compound, case, functional, remark, principal ¹⁷O hyperfine value (smallest in size) [MHz], principal ¹⁷O hyperfine value (middle in size) [MHz], principal ¹⁷O hyperfine value (largest in size) [MHz], core-polarization part of the isotropic ¹⁷O hyperfine coupling [MHz]
alpha-Al2O3, "iridium at an interstitial site, charge 0, spin 1/2, about C1 symmetry, nucleus: O with 4 Al at 1.90 to 2.00 Å and 1 Ir at 2.48 Å, 2.48 Å from the atom with the most spin", HSE06, this charge is never the stable one, -42.0, -42.2, -67.2, 6.06